Computed values

With rSCAN, we obtain for Nb substituting for Ge in Zn2HfGeO6 in R3 (1 in 4) (remark: doubtful: it includes the strain energy of another functional's geometry) a substitution energy of -1.45 eV. With MACE-MPA-0 (machine-learned potential), we obtain for Al3GaAs4 in Cm a V/N of 23.6 Å³ per atom. Calculations on Se$_\text{Te}$ in zinc blende mercuric telluride (on 1 of 16 sublattice sites) with PET-MAD-S 1.6 (machine-learned potential) yield a substitution energy of -0.04 eV. With PET-OMat-S (machine-learned potential), we obtain for the (110) surface of TiGeSi in F222 (4.3 Å film) a surface formation energy of 1.65 J/m². With PBEsol, we obtain for the (010) facet of Re$_4$KRbAs$_4$ in C2/m, #12 (film thickness 4.0 Å) a work function Φ of 4.14 eV. Calculations on the (110) facet of calcium fluoride hydride in F$\bar{4}$3m, #216 (film thickness 9.5 Å) with PBE+D3(BJ) yield an EA of 0.65 eV. Calculations on the (001) facet of CrB-type vanadium monoboride (film thickness 8.9 Å) with PBE yield a density of electronic states g(E) within roughly 0.2 eV on either side of the Fermi level of 0.467 states/eV per atom. With PBEsol, we obtain for YLaB$_4$C$_4$ in P4/m, #83 a V/N of 10.7 Å³ per atom. With HSE06@PBE, we obtain for a two-dimensional structure of AuHO$_2$ in Pmn2$_1$, #31 (3 ML) (remark: doubtful) an E$_{vac}$ − E$_{VBM}$ of 7.73 eV. With RPBE, we obtain for the (0001) surface of C40 NbSi2 in P6222 (4.4 Å film) a density of electronic states g(E) within roughly 0.2 eV on either side of the Fermi level of 0.612 states/eV per atom. With PBEsol, we obtain for the (010) facet of ordered PbS$_{0.5}$Se$_{0.5}$ in C2/m, #12 (film thickness 10.5 Å) (remark: doubtful: it includes the strain energy of another functional's geometry) a surface formation energy of 0.59 J/m². Calculations on ordered Hf$_{0.6}$Ti$_{0.4}$N in R$\bar{3}$m, #166 with r²SCAN+SOC yield a density of electronic states g(E) within roughly 0.4 eV on either side of the Fermi level of 0.353 states/eV per atom. With PBEsol, we obtain for the (010) facet of B27 titanium monosilicide (film thickness 11.0 Å) (remark: doubtful: it includes the strain energy of another functional's geometry) a surface formation energy of 2.17 J/m². Calculations on the (110) facet of TlNaGeF$_6$ in F$\bar{4}$3m, #216 (film thickness 11.7 Å) with PBEsol yield a surface formation energy of 0.23 J/m². Calculations on Nb$_\text{Ta}$ in a sheet of tantalum iridium tetratelluride (16.7% Nb substitution) with HSE06 (remark: doubtful: the k-mesh, or the interpolation on it, may be too coarse) yield a calculated E$_{gap}$ (HOMO-LUMO) of 0.186 eV. With LDA, we obtain for a two-dimensional structure of ordered In$_{0.5}$Ga$_{0.5}$Se (remark: doubtful) an E$_{vac}$ − E$_{VBM}$ of 6.19 eV.